Calculated properties

Formula & Space group & Theory & Result \\
\hline
LaPS4 & I41/acd & r2SCAN+rVV10 & lowest zone-center optical phonon frequency 47 cm-1; highest Γ-point phonon frequency including LO–TO splitting 589 cm-1; lowest IR-active phonon frequency 100 cm-1; static birefringence 0.26 \\
K2TeSe2 & Immm, no. 71 & r2SCAN+rVV10 & lowest zone-center optical phonon frequency 20 cm-1; highest Γ-point phonon frequency including LO–TO splitting 191 cm-1; average frequency ω_avg of the polar lattice vibrations 21 cm-1 \\
KLuF4 & Cmcm & r2SCAN+rVV10 & lowest zone-center optical phonon frequency 6 cm-1; highest Γ-point phonon frequency including LO–TO splitting 567 cm-1 \\
Tl2PbW2O8 & R-3m, no. 166 & r2SCAN+rVV10 & lowest zone-center optical phonon frequency -56 cm-1; highest Γ-point phonon frequency including LO–TO splitting 962 cm-1 \\
CaSnTe2 & P4/mmm, no. 123 & r2SCAN+rVV10 & lowest zone-center optical phonon frequency -23 cm-1; highest Γ-point phonon frequency including LO–TO splitting 181 cm-1 \\
K2TlCl3 & Cmmm, no. 65 & r2SCAN+rVV10 & lowest zone-center optical phonon frequency 20 cm-1; highest Γ-point phonon frequency including LO–TO splitting 203 cm-1 \\
V2ReAl2Si4 & C222, no. 21 & PBEsol & lowest zone-center optical phonon frequency 110 cm-1; highest Γ-point phonon frequency without LO–TO splitting 460 cm-1; RMS phonon frequency 299 cm-1 \\
alpha-stannous sulfide & Pnma, no. 62 & r2SCAN+rVV10 & lowest zone-center optical phonon frequency 42 cm-1; highest Γ-point phonon frequency including LO–TO splitting 292 cm-1; average frequency ω_avg of the polar lattice vibrations 165 cm-1 \\
NaLi3Zn2Cl8 & P1, no. 1 & r2SCAN+rVV10 & lowest zone-center optical phonon frequency 49 cm-1; highest Γ-point phonon frequency including LO–TO splitting 418 cm-1; average frequency ω_avg of the polar lattice vibrations 182 cm-1 \\
Ag(NH3)Br & P2_1/m, no. 11 & r2SCAN+D4 & lowest zone-center optical phonon frequency 36 cm-1; highest Γ-point phonon frequency including LO–TO splitting 3516 cm-1 \\
NaBeF3 & Cc & r2SCAN+rVV10 & lowest zone-center optical phonon frequency 114 cm-1; highest Γ-point phonon frequency including LO–TO splitting 1066 cm-1 \\
Rb2PtI4 & P4/mmm, no. 123 & r2SCAN+rVV10 & lowest zone-center optical phonon frequency 44 cm-1; highest Γ-point phonon frequency including LO–TO splitting 182 cm-1 \\
RbLi6Te & P4/mmm, no. 123 & PBEsol & lowest zone-center optical phonon frequency 41 cm-1; highest Γ-point phonon frequency without LO–TO splitting 306 cm-1; Rb vibrational wavenumber (in phase with its own images) 55 cm-1 \\
Rb3Tl2Cl5 & P4/mmm & r2SCAN+rVV10 & lowest zone-center optical phonon frequency 14 cm-1; highest Γ-point phonon frequency including LO–TO splitting 183 cm-1 \\
Cs3Au3Sb2 & R-3m & r2SCAN+rVV10 & lowest zone-center optical phonon frequency 21 cm-1; highest Γ-point phonon frequency including LO–TO splitting 191 cm-1 \\
Rb2Bi2Cl5F3 & Amm2, no. 38 & r2SCAN+rVV10 & lowest zone-center optical phonon frequency 25 cm-1; highest Γ-point phonon frequency including LO–TO splitting 422 cm-1 \\
BaHSI & P6_3mc, no. 186 & r2SCAN+rVV10 & lowest zone-center optical phonon frequency 34 cm-1; highest Γ-point phonon frequency including LO–TO splitting 2685 cm-1; average frequency ω_avg of the polar lattice vibrations 86 cm-1 \\
SrHfN2 & P6_3/mmc, no. 194 & r2SCAN+rVV10 & lowest zone-center optical phonon frequency 57 cm-1; highest Γ-point phonon frequency including LO–TO splitting 627 cm-1; average frequency ω_avg of the polar lattice vibrations 138 cm-1 \\
CaAlSi & I4_1md, no. 109 & r2SCAN & lowest zone-center optical phonon frequency 133 cm-1; highest Γ-point phonon frequency without LO–TO splitting 428 cm-1 \\
scandium oxyiodide & C2/m, no. 12 & r2SCAN+D4 & lowest zone-center optical phonon frequency 23 cm-1; highest Γ-point phonon frequency including LO–TO splitting 616 cm-1 \\
NaAsTe2 & R-3m, no. 166 & r2SCAN+rVV10 & lowest zone-center optical phonon frequency 70 cm-1; highest Γ-point phonon frequency including LO–TO splitting 197 cm-1 \\
Sb3S4Cl & P21/m & r2SCAN+rVV10 & lowest zone-center optical phonon frequency -28 cm-1; highest Γ-point phonon frequency including LO–TO splitting 348 cm-1 \\
neodymium oxide bromide & P4/nmm, no. 129 & r2SCAN+D4 & lowest zone-center optical phonon frequency 88 cm-1; highest Γ-point phonon frequency including LO–TO splitting 553 cm-1; lowest principal value of static εr 9.17 \\
Sr3Zn3As4 & I-43d & r2SCAN+rVV10 & lowest zone-center optical phonon frequency 39 cm-1; highest Γ-point phonon frequency including LO–TO splitting 208 cm-1 \\